| compound | space group | functional | result |
|---|---|---|---|
| CsYSe2O6 | Pa-3, cubic | r²SCAN | mean atoms-in-molecules (AIM) basin volume for Cs 33.7 Å³; mean atoms-in-molecules (AIM) basin volume for Y 12.7 Å³; mean atoms-in-molecules (AIM) basin volume for Se 15.1 Å³; mean atoms-in-molecules (AIM) basin volume for O 16.2 Å³ |
| SnIn2Zn2 | P4/mbm, tetragonal | r²SCAN | mean atoms-in-molecules (AIM) basin volume for Zn 17.6 Å³; mean atoms-in-molecules (AIM) basin volume for In 23.9 Å³; mean atoms-in-molecules (AIM) basin volume for Sn 27.3 Å³ |